DFT results

Calculations on ScNbO4 (space group Pnc2) with r²SCAN yield an effective mass of electrons of 2.60 m0. Calculations on Na2Pb3ThSe6 (space group C2/m) with r²SCAN+rVV10 yield an effective mass of electrons of 0.33 m0.